Simulation summary

Task: estimate the DFT-HSE06 result for ordered Mg0.25Hg0.75Te in P-43m.
Answer: V/N 35.0 Å³/atom

Q: What does DFT-r2SCAN give for HfNi2Sc3 in Fmm2?
A: The enthalpy of formation is -0.26 eV atom⁻¹.

Task: estimate the HISS result for quaternary Heusler CoMnNiSn (+0.5% biaxial strain parallel to (001)).
Answer: electronic density of states near the Fermi level (within about 0.2 eV) 0.172 states/eV per atom, spin polarisation near the Fermi level 33.40 %, maximum spin magnetic moment on a single atom 4.262 Bohr magnetons, strain energy 0.365 meV atom⁻¹ and average in-plane stress (σ_xx + σ_yy)/2 (tensile > 0) 0.800 GPa

Q: What does HISS give for C2Sc3Se2Y in P3m1 (at the lattice parameters of YSc3C2S2) (remark: doubtful)?
A: The theoretical electronic band gap is 0.29 eV.